First-principles data

According to PBEsol, Tl3Al3P3SbAs2 (P31m) (at 2 GPa) has a calculated smallest direct gap of 0.172 eV. According to r2SCAN, Cd2 Hg1 S2 Se1 (P3m1) (biaxially strained by +1.6% in the (0001) plane, cell otherwise fixed) has a calculated smallest direct gap of 0.360 eV. According to HSE06, Mg2 S3 Se1 Zn2 (P3m1) (+1.6% biaxial strain parallel to (0001)) has a calculated smallest direct gap of 3.068 eV. According to GW (G0W0 from PBE), F1 Rb1 (P6₃/mmc) has a calculated smallest direct gap of 8.234 eV. Measurements on F1 Rb1 (rock salt, Fm-3m) find a band gap of 10.3 eV (mostly low-temperature values).